First-principles data

According to the study of doping limits (r2SCAN, against HSE06's band edges), I3 In1 Mg1 (Pnma) has a n-type doping limit below the conduction-band bottom of 1.08 eV.

According to the study of doping limits (r2SCAN+rVV10, against HSE06's band edges), Ga1 Mg2 Na1 Te4 (C2/m) has a n-type doping limit below the conduction-band bottom of 0.67 eV, a p-type doping limit above the valence-band top of 1.21 eV and a lower doping limit of 0.67 eV.